Calculated properties

Formula & Symmetry & Method & Cell volume per atom [Å3/atom] \\
\hline
K7LiO4 & P-43m & DFT-r2SCAN & 20.1 \\